Na3La2(BO3)3 in Amm2, (010) surface, ending in LaB over O, from the bulk band edges / r2SCAN meta-GGA / ionization energy 4.07 eV
CuHg2BS4 in I-4, (102) surface, ending in 2 S over CuHg2BS, from the bulk band edges / r2SCAN meta-GGA / ionization energy 5.43 eV
Ba$_7$In$_2$Se$_6$F$_8$ (010) surface in C2/m, Ba$_7$In$_2$Se$_6$F$_8$ termination above Ba$_7$In$_2$Se$_6$F$_8$, from the bulk band edges / r2SCAN meta-GGA / ionization energy 4.37 eV
SrMgSbF (100) surface in P4/nmm, SrMgSbF termination above SrMgSbF, from the bulk band edges / r2SCAN meta-GGA / ionization energy 3.94 eV
CuAlSeS (110) surface in Cc, Se termination above Al, from the bulk band edges / r2SCAN meta-GGA / ionization energy 5.57 eV
C11H18CdO10 in P-1, (101) surface, ending in H (out of H3O) over H2O (out of H3O) and O, from the bulk band edges / HSE06 hybrid DFT / ionization energy 6.00 eV
2H-CuInO2 in P63/mmc, (10-11) surface, ending in half a plane of In over O, from the bulk band edges / HSE06 hybrid DFT / ionization energy 4.90 eV
LiNbO3-type ZnTiO$_3$ (11-20) surface in R3c, a half-occupied layer of O termination above a half-occupied layer of O and O, from the bulk band edges / HSE06 hybrid DFT / ionization energy 7.61 eV